First-principles data

We ran r2SCAN + T-matrix and Boltzmann transport on a Fe-for-C substitution (Fe(C)) in zincblende carborundum (charge state +1, 1 unpaired electron, off-center Fe, resembling a vacancy-interstitial pair, phonon-carrier scattering neglected, defect concentration 1×10²⁰ cm⁻³) (remark: this method missed its lab check on dopants that give free carriers; the defect's scattering is probably a little low; leaves out scattering by the defect's spin or reorientation; may not be converged in the phonon mesh) and found that its lattice thermal conductivity at 300 K (with only the defect's force-constant change) is 204 W/(m K).
We ran HSE06 (partly with r2SCAN force constants) + T-matrix and Boltzmann transport on a N interstitial (N(i)) in diamond (carbon) (N_defect = 1e20 cm^-3, charge state -1, free-carrier scattering omitted) (remark: the same calculation in r2SCAN missed its lab check on dopants that give free carriers; from a small supercell, whose images affect the defect strongly) and found that its lattice thermal conductivity at 300 K (with only the defect's force-constant change, as if it had no mass) is 1190 W/(m K).
We ran PBEsol (partly with r2SCAN force constants) + T-matrix and Boltzmann transport on a Se-for-O substitution (Se(O)) in bixbyite diindium trioxide (neutral charge state) (remark: the same calculation in r2SCAN missed its lab check) and found that its lattice thermal conductivity at 300 K (1e17 defects/cm³) is 12.8 W/(m K), its lattice thermal conductivity at 300 K (1e18 defects/cm³) is 12.7 W/(m K), its lattice thermal conductivity at 300 K (1e19 defects/cm³) is 12.3 W/(m K), its lattice thermal conductivity at 300 K (1e20 defects/cm³) is 10.1 W/(m K) and its lattice thermal conductivity at 300 K (1e21 defects/cm³) is 6.03 W/(m K).
We ran PBEsol (partly with r2SCAN force constants) + T-matrix and Boltzmann transport on a Mo-for-B substitution (Mo(B)) in cubic boron monoarsenide (N_defect = 1e20 cm^-3, charge state -1, free-carrier scattering omitted) (remark: the same calculation in r2SCAN missed its lab check on dopants that give free carriers; from a small supercell, whose images affect the defect strongly) and found that its lattice thermal conductivity at 300 K (with only the defect's mass change) is 177 W/(m K) and its lattice thermal conductivity at 300 K (with only the defect's force-constant change) is 156 W/(m K).
When O on P's site in zinc-blende InP in F-43m (neutral, 1 unpaired electron, 1e20 defects/cm³) is calculated with r2SCAN + T-matrix and Boltzmann transport (remark: this method missed its lab check; leaves out scattering by the defect's spin or reorientation), the lattice thermal conductivity at 300 K (with only the defect's mass change) is 61.8 W/(m K) and the lattice thermal conductivity at 300 K (with only the defect's force-constant change) is 41.0 W/(m K).
When a Ni interstitial (Ni(i)) in zincblende boron nitride (charge state +2, 2 unpaired electrons, free-carrier scattering neglected, defect concentration 1 × 10²⁰ cm⁻³) is calculated with HSE06 (partly with r2SCAN force constants) + T-matrix and Boltzmann transport (remark: the same calculation in r2SCAN missed its lab check on dopants that give free carriers; the defect's scattering is probably a little low; leaves out scattering by the defect's spin or reorientation), the lattice thermal conductivity at 300 K (with only the defect's force-constant change, as if it had no mass) is 332 W/(m K).
When a F interstitial (F(i)) in α-aluminum(III) oxide in R-3c (defects of charge -1 at 1×10²⁰ cm⁻³, no scattering by free electrons or holes, mean over crystal directions) is calculated with PBEsol (partly with r2SCAN force constants) + T-matrix and Boltzmann transport (remark: the same calculation in r2SCAN missed its lab check on dopants that give free carriers; the defect's scattering is probably a little low), the lattice thermal conductivity at 300 K (with only the defect's force-constant change, as if it had no mass) is 31.8 W/(m K).
We ran r2SCAN + T-matrix and Boltzmann transport on an Y-for-Ga substitution (Y(Ga)) in α-gallium sesquioxide in R-3c (charge state 0, defect concentration 1×10²⁰ cm⁻³, orientational average) (remark: this method missed its lab check) and found that its lattice thermal conductivity at 300 K (free paths limited by boundaries to 20 nm) is 5.51 W/(m K), its lattice thermal conductivity at 300 K (free paths limited by boundaries to 100 nm) is 8.23 W/(m K) and its lattice thermal conductivity at 300 K (free paths limited by boundaries to 1000 nm) is 12.0 W/(m K).